Compound & Symmetry & Theory & Remark & Mixing enthalpy with respect to Cm In₂TeSe and Cm In₂TeS [meV per atom] \\
\hline
In6Te3Se2S & P1 & optB86b-vdW & doubtful: it includes the strain energy of another functional's geometry & -0.172 \\